Relaxed structures from a DFT study of the etch step *PtF5 + *F → PtF6(g) (the Pt is an adatom, and takes F from the terrace) on Pt(111) with 3.7 F per nm² on its terrace

They can include metastable forms and reference structures, such as a clean host or a free molecule. Learned potentials proposed many of the starting structures, and made any amorphous part.

A slab (F9Pt65), relaxed in r2SCAN+rVV10 with the first 32 atoms held:
74
Lattice="11.1024 0 0 -5.5512 9.615 0 0 0 25" pbc="T T F"
Pt 0 1.603 6
Pt 2.776 1.603 6
Pt 5.551 1.603 6
Pt 8.327 1.603 6
Pt -1.388 4.006 6
Pt 1.388 4.006 6
Pt 4.163 4.006 6
Pt 6.939 4.006 6
Pt -2.776 6.41 6
Pt 0 6.41 6
Pt 2.776 6.41 6
Pt 5.551 6.41 6
Pt -4.163 8.814 6
Pt -1.388 8.814 6
Pt 1.388 8.814 6
Pt 4.163 8.814 6
Pt 1.388 0.801 8.266
Pt 4.163 0.801 8.266
Pt 6.939 0.801 8.266
Pt 9.715 0.801 8.266
Pt 0 3.205 8.266
Pt 2.776 3.205 8.266
Pt 5.551 3.205 8.266
Pt 8.327 3.205 8.266
Pt -1.388 5.609 8.266
Pt 1.388 5.609 8.266
Pt 4.163 5.609 8.266
Pt 6.939 5.609 8.266
Pt -2.776 8.012 8.266
Pt 0 8.012 8.266
Pt 2.776 8.012 8.266
Pt 5.551 8.012 8.266
Pt 0.011 0.315 10.512
Pt 5.555 0.303 10.513
Pt -1.378 2.714 10.507
Pt -2.763 5.125 10.503
Pt 0.01 5.143 10.496
Pt 2.824 5.129 10.503
Pt 5.535 5.088 10.509
Pt -4.155 7.526 10.502
Pt 1.418 7.519 10.512
Pt 1.356 2.732 10.578
Pt 4.124 2.695 10.551
Pt 7.005 2.696 10.559
Pt -1.431 7.534 10.565
Pt 4.189 7.533 10.63
Pt 2.785 0.329 10.661
Pt 8.329 0.289 10.651
Pt 5.584 2.477 12.809
Pt 0.025 2.552 12.823
Pt -1.342 4.915 12.81
Pt 1.471 4.875 12.757
Pt 4.282 4.893 12.847
Pt 6.987 4.863 12.794
Pt 0.039 7.242 12.788
Pt 5.592 7.276 12.822
Pt 1.423 0.141 12.868
Pt 4.161 0.113 12.9
Pt 6.966 0.071 12.886
Pt 9.71 0.088 12.865
Pt 2.842 2.549 12.936
Pt 8.304 2.526 12.881
Pt -2.693 7.298 12.869
Pt 2.794 7.275 12.914
F 5.562 0.013 14.523
F 0.004 0.069 14.476
F -1.454 2.53 14.497
F -4.1 7.184 14.482
F 4.131 4.871 14.971
F 2.201 2.963 15.116
F 2.253 6.903 15.066
Pt 2.149 4.933 15.204
F 0.234 5.01 15.37
F 2.478 4.937 17.108

A slab (F9Pt65), relaxed in r2SCAN+rVV10 with the first 32 atoms held:
74
Lattice="11.1024 0 0 -5.5512 9.615 0 0 0 25" pbc="T T F"
Pt 0 1.603 6
Pt 2.776 1.603 6
Pt 5.551 1.603 6
Pt 8.327 1.603 6
Pt -1.388 4.006 6
Pt 1.388 4.006 6
Pt 4.163 4.006 6
Pt 6.939 4.006 6
Pt -2.776 6.41 6
Pt 0 6.41 6
Pt 2.776 6.41 6
Pt 5.551 6.41 6
Pt -4.163 8.814 6
Pt -1.388 8.814 6
Pt 1.388 8.814 6
Pt 4.163 8.814 6
Pt 1.388 0.801 8.266
Pt 4.163 0.801 8.266
Pt 6.939 0.801 8.266
Pt 9.715 0.801 8.266
Pt 0 3.205 8.266
Pt 2.776 3.205 8.266
Pt 5.551 3.205 8.266
Pt 8.327 3.205 8.266
Pt -1.388 5.609 8.266
Pt 1.388 5.609 8.266
Pt 4.163 5.609 8.266
Pt 6.939 5.609 8.266
Pt -2.776 8.012 8.266
Pt 0 8.012 8.266
Pt 2.776 8.012 8.266
Pt 5.551 8.012 8.266
Pt 2.765 0.15 10.492
Pt 8.337 0.187 10.508
Pt -1.364 2.569 10.516
Pt 4.176 2.558 10.498
Pt -2.785 4.955 10.494
Pt -0.019 4.979 10.473
Pt 2.806 4.989 10.472
Pt -4.203 7.379 10.524
Pt -1.395 7.375 10.473
Pt 1.405 7.386 10.499
Pt 5.562 0.139 10.618
Pt 1.422 2.557 10.551
Pt 6.89 2.568 10.566
Pt 5.525 4.985 10.57
Pt 4.162 7.399 10.59
Pt -0.003 0.168 10.672
Pt 1.396 4.474 12.668
Pt -2.758 6.842 12.745
Pt 2.777 2.123 12.777
Pt 8.365 2.184 12.804
Pt -1.374 4.538 12.84
Pt 6.997 4.539 12.841
Pt 4.223 4.553 12.84
Pt -0.009 6.881 12.754
Pt 2.794 6.918 12.797
Pt -1.376 9.255 12.789
Pt 1.364 9.369 12.841
Pt -0.022 2.201 12.902
Pt 5.64 2.19 12.871
Pt 5.585 6.973 12.882
Pt -4.186 9.382 12.87
Pt 4.186 9.433 12.902
F 4.28 1.908 14.42
F -2.798 9.145 14.436
F 2.766 9.336 14.479
F 5.633 6.897 14.808
F 3.626 4.408 14.914
F 2.223 6.673 14.874
Pt 1.679 4.777 15.133
F -0.198 5.223 15.219
F 1.17 2.918 15.265
F 1.955 4.94 17.037

A slab (F9Pt65), relaxed in r2SCAN+rVV10 with the first 32 atoms held:
74
Lattice="11.1024 0 0 -5.5512 9.615 0 0 0 25" pbc="T T F"
Pt 0 1.603 6
Pt 2.776 1.603 6
Pt 5.551 1.603 6
Pt 8.327 1.603 6
Pt -1.388 4.006 6
Pt 1.388 4.006 6
Pt 4.163 4.006 6
Pt 6.939 4.006 6
Pt -2.776 6.41 6
Pt 0 6.41 6
Pt 2.776 6.41 6
Pt 5.551 6.41 6
Pt -4.163 8.814 6
Pt -1.388 8.814 6
Pt 1.388 8.814 6
Pt 4.163 8.814 6
Pt 1.388 0.801 8.266
Pt 4.163 0.801 8.266
Pt 6.939 0.801 8.266
Pt 9.715 0.801 8.266
Pt 0 3.205 8.266
Pt 2.776 3.205 8.266
Pt 5.551 3.205 8.266
Pt 8.327 3.205 8.266
Pt -1.388 5.609 8.266
Pt 1.388 5.609 8.266
Pt 4.163 5.609 8.266
Pt 6.939 5.609 8.266
Pt -2.776 8.012 8.266
Pt 0 8.012 8.266
Pt 2.776 8.012 8.266
Pt 5.551 8.012 8.266
Pt 0.008 0.196 10.497
Pt 5.56 0.199 10.494
Pt -1.388 2.597 10.495
Pt 4.164 2.597 10.505
Pt -2.783 4.996 10.505
Pt -0.004 4.992 10.477
Pt 2.796 5.037 10.503
Pt 5.526 5.02 10.544
Pt -4.126 7.404 10.512
Pt 1.384 7.427 10.536
Pt 4.142 7.436 10.507
Pt 2.774 0.175 10.631
Pt 1.444 2.604 10.571
Pt 6.902 2.609 10.564
Pt -1.376 7.397 10.553
Pt 8.333 0.221 10.654
Pt 1.413 4.561 12.746
Pt -0.025 2.225 12.806
Pt 5.615 2.256 12.824
Pt -1.388 4.552 12.803
Pt 6.966 4.611 12.841
Pt -0.013 6.872 12.806
Pt 5.596 6.99 12.755
Pt 2.862 7.112 12.794
Pt -1.375 9.357 12.806
Pt 2.763 2.236 12.857
Pt 8.353 2.272 12.875
Pt 4.202 4.648 12.857
Pt -2.786 6.974 12.851
Pt -4.136 9.446 12.857
Pt 1.425 9.478 12.861
Pt 4.16 9.5 12.877
F 4.172 2.039 14.433
F 0.044 9.255 14.435
F 5.576 9.333 14.488
F -2.817 6.913 14.786
F 2.705 7.102 14.887
F 3.588 4.547 15.04
F 0.082 6.318 14.996
Pt 1.791 5.351 15.143
F 0.905 3.669 15.408
F 1.977 5.677 17.031

A slab (F3Pt64), relaxed in r2SCAN+rVV10 with the first 32 atoms held:
67
Lattice="11.1024 0 0 -5.5512 9.615 0 0 0 25" pbc="T T F"
Pt 0 1.603 6
Pt 2.776 1.603 6
Pt 5.551 1.603 6
Pt 8.327 1.603 6
Pt -1.388 4.006 6
Pt 1.388 4.006 6
Pt 4.163 4.006 6
Pt 6.939 4.006 6
Pt -2.776 6.41 6
Pt 0 6.41 6
Pt 2.776 6.41 6
Pt 5.551 6.41 6
Pt -4.163 8.814 6
Pt -1.388 8.814 6
Pt 1.388 8.814 6
Pt 4.163 8.814 6
Pt 1.388 0.801 8.266
Pt 4.163 0.801 8.266
Pt 6.939 0.801 8.266
Pt 9.715 0.801 8.266
Pt 0 3.205 8.266
Pt 2.776 3.205 8.266
Pt 5.551 3.205 8.266
Pt 8.327 3.205 8.266
Pt -1.388 5.609 8.266
Pt 1.388 5.609 8.266
Pt 4.163 5.609 8.266
Pt 6.939 5.609 8.266
Pt -2.776 8.012 8.266
Pt 0 8.012 8.266
Pt 2.776 8.012 8.266
Pt 5.551 8.012 8.266
Pt -0.001 0.062 10.493
Pt 5.552 0.062 10.493
Pt -1.397 2.456 10.494
Pt 1.395 2.46 10.499
Pt 4.156 2.46 10.499
Pt 6.948 2.456 10.494
Pt -2.775 4.875 10.52
Pt 0.001 4.857 10.485
Pt 2.776 4.868 10.5
Pt 5.55 4.857 10.485
Pt -4.152 7.275 10.53
Pt -1.399 7.275 10.53
Pt 1.385 7.278 10.494
Pt 4.166 7.278 10.494
Pt 2.776 0.046 10.634
Pt 8.327 0.036 10.636
Pt 0.024 6.513 12.72
Pt 5.528 6.513 12.72
Pt 0.002 1.842 12.769
Pt 5.549 1.842 12.769
Pt 2.776 1.873 12.84
Pt 8.327 1.86 12.835
Pt -1.378 4.172 12.786
Pt 1.396 4.187 12.804
Pt 4.155 4.187 12.804
Pt 6.93 4.172 12.786
Pt -2.775 6.588 12.822
Pt 2.776 6.576 12.767
Pt -4.143 9.08 12.819
Pt -1.408 9.08 12.82
Pt 1.416 9.052 12.825
Pt 4.136 9.052 12.825
F -0.002 8.805 14.433
F 5.554 8.804 14.433
F -2.775 6.577 14.765

A slab (F3Pt64), relaxed in r2SCAN+rVV10 with the first 32 atoms held:
67
Lattice="11.1024 0 0 -5.5512 9.615 0 0 0 25" pbc="T T F"
Pt 0 1.603 6
Pt 2.776 1.603 6
Pt 5.551 1.603 6
Pt 8.327 1.603 6
Pt -1.388 4.006 6
Pt 1.388 4.006 6
Pt 4.163 4.006 6
Pt 6.939 4.006 6
Pt -2.776 6.41 6
Pt 0 6.41 6
Pt 2.776 6.41 6
Pt 5.551 6.41 6
Pt -4.163 8.814 6
Pt -1.388 8.814 6
Pt 1.388 8.814 6
Pt 4.163 8.814 6
Pt 1.388 0.801 8.266
Pt 4.163 0.801 8.266
Pt 6.939 0.801 8.266
Pt 9.715 0.801 8.266
Pt 0 3.205 8.266
Pt 2.776 3.205 8.266
Pt 5.551 3.205 8.266
Pt 8.327 3.205 8.266
Pt -1.388 5.609 8.266
Pt 1.388 5.609 8.266
Pt 4.163 5.609 8.266
Pt 6.939 5.609 8.266
Pt -2.776 8.012 8.266
Pt 0 8.012 8.266
Pt 2.776 8.012 8.266
Pt 5.551 8.012 8.266
Pt 2.775 0.003 10.498
Pt 5.552 0.015 10.524
Pt -1.385 2.417 10.52
Pt 1.393 2.405 10.492
Pt 4.175 2.402 10.534
Pt 6.929 2.401 10.521
Pt -2.762 4.803 10.525
Pt -0.008 4.802 10.534
Pt 2.777 4.809 10.488
Pt 5.55 4.812 10.492
Pt -4.163 7.212 10.498
Pt -1.385 7.213 10.497
Pt 1.387 7.209 10.491
Pt 4.163 7.224 10.534
Pt 2.786 9.61 10.521
Pt 5.541 9.609 10.525
Pt 8.329 1.607 12.749
Pt 0.03 1.605 12.765
Pt 2.764 1.608 12.777
Pt 5.546 1.607 12.847
Pt -1.38 4.017 12.845
Pt 1.412 4.012 12.779
Pt 4.154 4.028 12.779
Pt 6.93 4.035 12.765
Pt -2.784 6.433 12.78
Pt 0.011 6.426 12.777
Pt 2.769 6.395 12.779
Pt 5.56 6.401 12.779
Pt -4.139 8.819 12.78
Pt -1.396 8.798 12.779
Pt 1.376 8.796 12.764
Pt 4.17 8.811 12.847
F 5.588 1.589 14.789
F -1.381 3.975 14.787
F 4.142 8.861 14.788

A slab (F3Pt64), relaxed in r2SCAN+rVV10 with the first 32 atoms held:
67
Lattice="11.1024 0 0 -5.5512 9.615 0 0 0 25" pbc="T T F"
Pt 0 1.603 6
Pt 2.776 1.603 6
Pt 5.551 1.603 6
Pt 8.327 1.603 6
Pt -1.388 4.006 6
Pt 1.388 4.006 6
Pt 4.163 4.006 6
Pt 6.939 4.006 6
Pt -2.776 6.41 6
Pt 0 6.41 6
Pt 2.776 6.41 6
Pt 5.551 6.41 6
Pt -4.163 8.814 6
Pt -1.388 8.814 6
Pt 1.388 8.814 6
Pt 4.163 8.814 6
Pt 1.388 0.801 8.266
Pt 4.163 0.801 8.266
Pt 6.939 0.801 8.266
Pt 9.715 0.801 8.266
Pt 0 3.205 8.266
Pt 2.776 3.205 8.266
Pt 5.551 3.205 8.266
Pt 8.327 3.205 8.266
Pt -1.388 5.609 8.266
Pt 1.388 5.609 8.266
Pt 4.163 5.609 8.266
Pt 6.939 5.609 8.266
Pt -2.776 8.012 8.266
Pt 0 8.012 8.266
Pt 2.776 8.012 8.266
Pt 5.551 8.012 8.266
Pt 0.001 0 10.499
Pt 2.78 0.011 10.523
Pt 8.323 0.011 10.523
Pt 1.401 2.402 10.524
Pt 4.157 2.4 10.52
Pt 6.948 2.399 10.521
Pt 9.704 2.402 10.523
Pt -2.774 4.809 10.502
Pt 0.001 4.808 10.493
Pt 2.775 4.809 10.502
Pt 5.552 4.815 10.52
Pt -1.388 7.212 10.493
Pt 1.388 7.212 10.493
Pt 4.171 7.203 10.523
Pt 6.931 7.202 10.524
Pt 0 9.614 10.502
Pt 0.001 1.613 12.758
Pt 2.775 1.603 12.848
Pt 5.552 1.6 12.764
Pt 8.328 1.603 12.848
Pt -1.373 4.03 12.777
Pt 1.376 4.03 12.778
Pt 4.162 4.008 12.764
Pt 6.943 4.009 12.765
Pt -2.748 6.41 12.778
Pt 0.001 6.411 12.797
Pt 2.749 6.411 12.777
Pt 5.552 6.412 12.848
Pt -4.155 8.809 12.758
Pt -1.374 8.791 12.778
Pt 1.375 8.792 12.778
Pt 4.155 8.809 12.758
F 2.778 1.592 14.79
F 8.355 1.6 14.79
F 5.54 6.411 14.79

A slab (F9Pt65), relaxed in r2SCAN+rVV10 with the first 32 atoms held:
74
Lattice="11.1024 0 0 -5.5512 9.615 0 0 0 25" pbc="T T F"
Pt 0 1.603 6
Pt 2.776 1.603 6
Pt 5.551 1.603 6
Pt 8.327 1.603 6
Pt -1.388 4.006 6
Pt 1.388 4.006 6
Pt 4.163 4.006 6
Pt 6.939 4.006 6
Pt -2.776 6.41 6
Pt 0 6.41 6
Pt 2.776 6.41 6
Pt 5.551 6.41 6
Pt -4.163 8.814 6
Pt -1.388 8.814 6
Pt 1.388 8.814 6
Pt 4.163 8.814 6
Pt 1.388 0.801 8.266
Pt 4.163 0.801 8.266
Pt 6.939 0.801 8.266
Pt 9.715 0.801 8.266
Pt 0 3.205 8.266
Pt 2.776 3.205 8.266
Pt 5.551 3.205 8.266
Pt 8.327 3.205 8.266
Pt -1.388 5.609 8.266
Pt 1.388 5.609 8.266
Pt 4.163 5.609 8.266
Pt 6.939 5.609 8.266
Pt -2.776 8.012 8.266
Pt 0 8.012 8.266
Pt 2.776 8.012 8.266
Pt 5.551 8.012 8.266
Pt 5.552 0.29 10.499
Pt 1.385 2.684 10.512
Pt 6.945 2.689 10.509
Pt -2.774 5.098 10.505
Pt -0.007 5.087 10.499
Pt 2.78 5.101 10.504
Pt 5.546 5.089 10.505
Pt -4.185 7.506 10.534
Pt -1.394 7.499 10.499
Pt 1.395 7.494 10.491
Pt 4.188 7.51 10.539
Pt 0.004 0.303 10.565
Pt 2.801 0.286 10.595
Pt 8.324 0.277 10.594
Pt 4.155 2.695 10.644
Pt -1.39 2.683 10.663
Pt 1.387 4.831 12.804
Pt 6.949 4.831 12.801
Pt 0.001 7.138 12.784
Pt -2.748 7.166 12.816
Pt 2.753 7.17 12.819
Pt 5.541 7.176 12.842
Pt -4.155 9.562 12.846
Pt -1.407 9.604 12.833
Pt 1.401 9.562 12.801
Pt 9.696 0.002 12.884
Pt -0.024 2.462 12.896
Pt 2.793 2.463 12.889
Pt 5.53 2.46 12.852
Pt 8.348 2.459 12.894
Pt -1.391 4.84 12.865
Pt 4.15 4.84 12.853
F 6.953 2.391 14.492
F 1.372 2.456 14.507
F -0.029 9.477 14.455
F 5.49 6.985 14.939
F -4.04 9.392 14.933
F 4.174 9.597 14.971
Pt 5.579 8.649 16.064
F 0.125 0.587 17.111
F -4.209 7.774 17.079
F 4.187 7.937 17.104

A slab (F9Pt65), relaxed in r2SCAN+rVV10 with the first 32 atoms held:
74
Lattice="11.1024 0 0 -5.5512 9.615 0 0 0 25" pbc="T T F"
Pt 0 1.603 6
Pt 2.776 1.603 6
Pt 5.551 1.603 6
Pt 8.327 1.603 6
Pt -1.388 4.006 6
Pt 1.388 4.006 6
Pt 4.163 4.006 6
Pt 6.939 4.006 6
Pt -2.776 6.41 6
Pt 0 6.41 6
Pt 2.776 6.41 6
Pt 5.551 6.41 6
Pt -4.163 8.814 6
Pt -1.388 8.814 6
Pt 1.388 8.814 6
Pt 4.163 8.814 6
Pt 1.388 0.801 8.266
Pt 4.163 0.801 8.266
Pt 6.939 0.801 8.266
Pt 9.715 0.801 8.266
Pt 0 3.205 8.266
Pt 2.776 3.205 8.266
Pt 5.551 3.205 8.266
Pt 8.327 3.205 8.266
Pt -1.388 5.609 8.266
Pt 1.388 5.609 8.266
Pt 4.163 5.609 8.266
Pt 6.939 5.609 8.266
Pt -2.776 8.012 8.266
Pt 0 8.012 8.266
Pt 2.776 8.012 8.266
Pt 5.551 8.012 8.266
Pt -0.043 0.289 10.535
Pt 5.556 0.281 10.502
Pt 1.383 2.657 10.503
Pt 6.94 2.695 10.51
Pt -2.774 5.1 10.507
Pt -0.005 5.081 10.499
Pt 2.779 5.079 10.509
Pt 5.545 5.09 10.508
Pt -4.199 7.509 10.526
Pt -1.392 7.487 10.491
Pt 1.425 7.483 10.515
Pt 2.828 0.274 10.559
Pt 8.299 0.288 10.603
Pt 4.153 2.692 10.643
Pt 4.161 7.498 10.564
Pt -1.392 2.685 10.664
Pt 1.376 4.79 12.796
Pt 4.164 4.821 12.849
Pt 6.948 4.826 12.804
Pt -0.024 7.124 12.768
Pt -2.763 7.173 12.82
Pt 2.744 7.177 12.848
Pt -4.159 9.558 12.786
Pt 1.385 9.58 12.805
Pt 9.739 0.005 12.882
Pt -0.017 2.428 12.889
Pt 2.788 2.425 12.882
Pt 5.529 2.448 12.852
Pt 8.347 2.455 12.897
Pt -1.396 4.826 12.865
Pt 5.578 7.187 12.853
Pt -1.436 9.589 12.853
F 1.383 2.323 14.513
F 6.961 2.388 14.495
F -0.016 9.459 14.452
F 2.7 7.069 14.947
F 5.594 7.05 14.959
F 4.17 9.611 14.964
Pt 4.15 7.918 16.061
F 4.132 6.35 17.092
F 2.797 8.712 17.089
F 5.511 8.691 17.095

A slab (F9Pt65), relaxed in r2SCAN+rVV10 with the first 32 atoms held:
74
Lattice="11.1024 0 0 -5.5512 9.615 0 0 0 25" pbc="T T F"
Pt 0 1.603 6
Pt 2.776 1.603 6
Pt 5.551 1.603 6
Pt 8.327 1.603 6
Pt -1.388 4.006 6
Pt 1.388 4.006 6
Pt 4.163 4.006 6
Pt 6.939 4.006 6
Pt -2.776 6.41 6
Pt 0 6.41 6
Pt 2.776 6.41 6
Pt 5.551 6.41 6
Pt -4.163 8.814 6
Pt -1.388 8.814 6
Pt 1.388 8.814 6
Pt 4.163 8.814 6
Pt 1.388 0.801 8.266
Pt 4.163 0.801 8.266
Pt 6.939 0.801 8.266
Pt 9.715 0.801 8.266
Pt 0 3.205 8.266
Pt 2.776 3.205 8.266
Pt 5.551 3.205 8.266
Pt 8.327 3.205 8.266
Pt -1.388 5.609 8.266
Pt 1.388 5.609 8.266
Pt 4.163 5.609 8.266
Pt 6.939 5.609 8.266
Pt -2.776 8.012 8.266
Pt 0 8.012 8.266
Pt 2.776 8.012 8.266
Pt 5.551 8.012 8.266
Pt 5.551 0.309 10.501
Pt 1.387 2.71 10.512
Pt 6.939 2.715 10.512
Pt -2.775 5.123 10.505
Pt 0.003 5.085 10.494
Pt 2.778 5.123 10.514
Pt 5.55 5.139 10.515
Pt -1.394 7.524 10.509
Pt 1.352 7.494 10.543
Pt 4.209 7.525 10.541
Pt 0.003 0.322 10.571
Pt 2.791 0.339 10.606
Pt 8.315 0.263 10.583
Pt -1.445 2.688 10.573
Pt 4.207 2.732 10.572
Pt -4.122 7.538 10.619
Pt 6.965 0.004 12.806
Pt 4.145 0.1 12.824
Pt 5.51 2.522 12.84
Pt -1.353 4.806 12.798
Pt 6.945 4.863 12.796
Pt 0.043 7.175 12.809
Pt 2.784 7.195 12.822
Pt -2.786 7.257 12.846
Pt 1.39 0.089 12.901
Pt 9.705 0.052 12.885
Pt 0.03 2.468 12.862
Pt 2.749 2.496 12.873
Pt 8.368 2.484 12.865
Pt 1.403 4.817 12.854
Pt 4.132 4.854 12.856
Pt 5.526 7.239 12.877
F 0.012 9.591 14.431
F 6.968 2.463 14.477
F -1.445 7.122 14.466
F 1.429 0.045 14.994
F 9.644 0.031 14.973
F 5.545 7.099 14.966
Pt 5.532 8.777 16.084
F -0.031 0.721 17.128
F -4.223 7.985 17.121
F 4.172 7.969 17.094
